Formula & Symmetry & Method & Bulk modulus B$_{0}$ [GPa] \\
\hline
monoclinic hafnium chloride HfCl$_{4}$ & #13 & r2SCAN+rVV10 & 14 \\